Task: estimate the r2SCAN+rVV10 result for tetrakis(dimethylamido)hafnium adsorbed on a full inhibitor layer of butyltrihydroxysilane (bound by Si(nBu)(OH)3 → SiC4H11O3* + ½ H2; 5.4 per nm²) on bare Cu(111) (1.48 nm² cell) (remark: not checked against measurements; the reference layer relaxed to a lower form).
Answer: molecular adsorption energy (negative if bound) -0.55 eV